The (101̄1) face of La₂Pd₆Sn (P3̄m1) (slab thickness = 3.9 Å) was studied in HSE06 hybrid DFT, where its work function equals 3.04 eV.
The (110) face of W₂MoGe₃Si₃ (I4mm) (slab thickness = 9.2 Å) was studied in HSE06 hybrid DFT, where its work function equals 4.33 eV.
The (111) face of PuGe₃ (Pm3̄m) (slab thickness = 7.2 Å) was studied in PBEsol+D3(BJ) (remark: not the ground state), where its work function equals 4.02 eV.
Within N12, a (11-20) film of LaIrZn (about 11 Å thick, with Co for the outermost Ir) is found to have a work function of 2.90 eV.